Benchmark for Tl6SBr4 (P4/mnc)

Formation energy
- calculated, r2SCAN+rVV10: -0.821 eV/atom
- measured: -791.3 kJ/mol, or -0.7456 eV/atom (formation enthalpy, 298 K, EMF)